Calculated properties

## orthorhombic NiAl3 in Pmmm, #47, +1.6% (001) biaxial strain
r2SCAN results
D(E) averaged from about 0.2 eV below to about 0.2 eV above E_F: 0.397 states/eV per atom
mean carrier speed at the Fermi energy: 7.599 10⁵ m/s
average in-plane stress (tensile positive): 1.972 GPa

## tetragonal Sr5CaCd4 in P4/mmm, #123, +2% (001) biaxial strain
SevenNet-0 (machine-learned potential) results
strain energy: 2.735 meV per atom
average in-plane stress (tensile positive): 0.599 GPa

## La2IrO5 in I4/m, at 2.5 GPa
PET-OMAD-S (machine-learned potential) results
mean atomic volume: 14.5 Å³ per atom

## monoclinic HgAsP in C2, #5, ε_[010] = -2.4%, uniaxial
PBEsol results
mean atomic volume: 21.1 Å³ per atom

## rhombohedral Sn5S2Se2Te in R3m, #160, +1.6% (10-10) biaxial strain
r2SCAN results
remark: doubtful: the gap is so narrow that the bands may be crossed or inverted
calculated min. direct gap: 0.228 eV

## monoclinic Zn4In2AsPN8 in Pm, #6
PET-OMat-S (machine-learned potential) results
formation energy from the elements: -0.17 eV atom⁻¹

## hexagonal FeCo4Pt in P6/mmm, #191
r2SCAN results
net magnetization: 1.80 Bohr magnetons per atom

## rhombohedral LuGaB2O6 in R-3, #148, +3% (0001) biaxial strain
r2SCAN results
remark: doubtful: two programs disagree under PBEsol
strain energy: 20.41 meV per atom